Calculated properties

We ran r2SCAN on Co at the Σ7 (0001) twist GB in hcp Ru (area per solute atom of 1.33 nm²) (remark: not checked against measurements) and found that its solute segregation energy at the fracture surface, lowest-energy site of both surfaces, relative to a substitutional site in bulk Ru (negative means attraction to the surface) is -0.41 eV.

We ran ωB97X-D3(BJ) on gaseous ZrCpMe3⁺ (doublet, cation of: (cyclopentadienyl)trimethylzirconium) and found that its q_Hirshfeld(Zr) is 0.69 e, its Hirshfeld partial charge on the cyclopentadienyl (Cp) ligand is 0.22 e, its minimum Hirshfeld partial charge on any one CH3 ligand is -0.11 e, its maximum Hirshfeld charge on a single methyl ligand is 0.31 e, its integrated spin density on the Zr atom (Hirshfeld partitioning) is 0.14 and its total Hirshfeld spin population of the C5H5 fragment is 0.03.

When a slab model of the orthorhombic Pca21 Hf0.5Zr0.5O2 (001) surface (free-standing, 6 cation layers) (polar axis c, Hf and Zr in alternate planes, at -1.5% biaxial strain, with 1 × (OH⁻ added on the positive face and H⁺ added on the negative face) per 26 Å² cell) is calculated with r²SCAN+rVV10 (remark: not checked against measurements), the γ_surf (mean of both faces, relative to the equally strained crystal and free H2O at 0 K) is 1.49 J m-2, the energy relative to the bulk monoclinic (P21/c) phase without strain and free H2O at 0 K is 460.2 meV per cation and the total energy of the uncleaved crystal at matching strain relative to that of undeformed monoclinic bulk (space group P21/c) is 63.1 meV per cation.

When a Zn atom (bonded to 4 O; 1.97 Å from the defect) at an O vacancy (charge +2; the missing O was bonded to 2 In and 2 Zn; nearest metals Zn at 2.0 Å, In at 2.4 Å, In at 2.4 Å, Zn at 3.0 Å and Ga at 3.4 Å) in amorphous In-Ga-Zn oxide (In:Ga:Zn = 1:1:2) is calculated with r2SCAN (remark: not checked against measurements; a learned potential made the glass; includes a lasting rearrangement of the glass; without the cell's charged background, about 0.2 eV higher per unit of positive charge; with the core hole its sign may differ), the Zn 1s binding energy shift in the initial-state approximation, relative to the Zn mean in the pristine film is -0.01 eV and the ΔEB(Zn 1s, initial state) with respect to the same site in the defect-free cell is -0.06 eV.

We ran PBEsol on an isolated Mo adatom on Cu(111) with 25% Sb in the top layer (remark: the same calculation in r2SCAN+rVV10 missed its lab check on metal adatoms; functionals disagree on its spin; the added element's arrangement is assumed) and found that its ΔE_ads from the free atom (negative = exothermic) is -3.080 eV.

We ran HSE06 on r²SCAN geometries on an O atom (neighbours Ga at 1.92 Å (which has 4 O), Zn at 1.97 Å (4 O), Zn at 2.01 Å (4 O), In at 2.26 Å (6 O); 2.45 Å from the defect) at an O vacancy holding one H (charge -1; as H on metal; the missing O was bonded to 1 In and 2 Zn; nearest metals Zn at 1.2 Å, In at 1.9 Å, Zn at 2.1 Å, Ga at 3.1 Å and Zn at 3.7 Å) in amorphous InGaZnO4 of low density (5.53 g/cm³) (remark: such values missed their lab check; a learned potential made the glass; metals trap two of the electrons, and in HSE06 such forms are almost never as stable as charge +1; includes a lasting rearrangement of the glass) and found that its C_Q(¹⁷O) is 2.43 MHz and its EFG tensor asymmetry is 0.38.

When the gas-phase dissociative electron attachment e⁻ + GeMeI → GeMe + I⁻ is calculated with CCSD(T)//ωB97X-D3(BJ) (remark: not checked against measurements), the thermochemical reaction threshold ΔE(0 K) is -0.11 eV.

We ran PBE0-D3(BJ)//ωB97X-D3(BJ) on gaseous VO(OiPr)2 (name: diisopropoxooxovanadium) (remark: not checked against measurements) and found that its vertical ionization energy is 8.13 eV, its adiabatic IE is 7.80 eV, its electron affinity at the fixed neutral geometry is 0.64 eV, its adiabatic electron affinity is 1.24 eV and its anion VDE is 1.78 eV.

We ran TASK on r²SCAN+rVV10 geometries on the Pd(111)/w-Al0.67Sc0.33N(0001)/Pd(111) capacitor in short circuit (film: 8 cation layers, single domain, alloy ordering: zigzag minority-cation chains, electrodes: FCC Pd strained to film, interfaces: abrupt) (remark: the same calculation in r2SCAN+rVV10 missed its lab check; includes any change in the interface's bonding) and found that its electron barrier change ΔΦn upon polarization switching (away from the electrode minus toward it) is 0.32 eV.

We ran r2SCAN on orthorhombic Pca2_1 HfO2 with Al and Sc on 6.25% and 6.25% of the cation sites and compensating V_O on 3.12% of the O sites (cell relaxed to zero stress, single Hf28Al2Sc2O62 SQS, all units switched together via the tetragonal structure) (remark: not checked against measurements; the tetragonal structure is distorted) and found that its polarization switching barrier is 37.2 meV per formula unit, its energy of the switched state referenced to the as-built state, dopants staying on the same sites is -6.1 meV per formula unit and its c-axis spontaneous polarization, half the polarization change on switching is 40.3 μC/cm².

When the reaction Si2H6(g) + H* → SiH3* + SiH4(g) (exchange with a surface group; the molecule's Si atom gives one of its own H atoms to the leaving group, and takes the surface's) at a surface Si atom at a step's edge on H-covered Si(001)-2×1 with unrebonded SB steps (in-plane supercell area 4.73 nm²) is calculated with HSE06-D3(BJ)//r²SCAN+rVV10 (remark: not checked against measurements), the activation barrier relative to the adsorbed state is 1.67 eV, the ETS relative to separated reactants is 1.24 eV, the reverse barrier height with respect to the products in their adsorbed state is 1.79 eV and the energetic span of the reaction path, desorption included (largest rise from any state to a later one) is 1.67 eV.

We ran PBEsol (partly with r²SCAN force constants) + T-matrix and Boltzmann transport on Ba_Ga in wurtzite gallium nitride (P63mc) (q = -1, without phonon-carrier scattering, orientational average) (remark: the same calculation in r2SCAN missed its lab check on dopants that give free carriers; the defect's scattering is probably a little low; rough, as it's largely extrapolated to long waves; from a small supercell, whose images affect the defect strongly) and found that its κL at 300 K with 1 × 10²¹ defects/cm³ is 23.5 W/(m·K).

We ran PBEsol on HSE06 geometries on a H_i-V_O pair in α-quartz germanium dioxide (charge 0, spin 1/2, about C1 symmetry, nucleus: O with 2 Ge at 1.74 to 1.79 Å, 4.25 Å from the atom with the most spin) (remark: this charge is never the stable one) and found that its isotropic hyperfine parameter a for ¹⁷O is -53.1 MHz, its ¹⁷O dipolar hyperfine coupling T (A∥ = a_iso + 2T) is -11.4 MHz, its e²qQ/h for ¹⁷O is -6.24 MHz and its Voronoi atomic spin population ρ is 0.070 electrons.

We ran PBEsol on charge-compensated Y-doped tetragonal ZrO2 (P42/nmc) with Y on 12.5% of cation sites and vacancies on 3.12% of O sites (fully relaxed, single Zr28Y4O62 SQS) (remark: the same calculation in r2SCAN+rVV10 missed its lab check; a more distorted form of the stress-free polar phase is lower) and found that its energy relative to the polar orthorhombic Pca2_1 phase is -49.0 meV per formula unit.

We ran r²SCAN+rVV10 on a parallel bilayer of MgCl2 on H-MoTe2 midway between AbA BcA and AbA CaB stacking (stacking order: bottom → top, anions: uppercase, in-plane lattices: strained to match) (remark: not checked against measurements) and found that its relative stacking energy (AbA BcA set to zero) is 12.91 meV per unit cell, its d_int (distance between the layers' facing atomic planes) is 3.578 angstrom and its potential step (top vacuum minus bottom vacuum) is 144.7 mV.

We ran transition-state theory on rev-vdW-DF2//r²SCAN+rVV10 on the reaction O-[C5H13O2Si]* + Hf(NMe2)4 → O-Hf(NMe2)3* + [C5H13O2Si]NMe2 (Hf(NMe2)4 = tetrakis(dimethylamido)hafnium) at a full inhibitor layer of trimethoxy(propyl)silane (bound by Si(nPr)(OMe)3 + H* → SiC5H13O2* + CH4O; 2.0 per nm²) on amorphous TiO2 with 4.1×10¹⁴ OH/cm² (1.46 nm² slab cell, gas phase at 10 Pa) (remark: not checked against measurements; from a constrained structure, not a true saddle; one patch of a glass that a learned potential made; with estimated vibrations) and found that its log10[k(250 °C)/s⁻¹] for the adsorbed precursor state reacting is -0.7.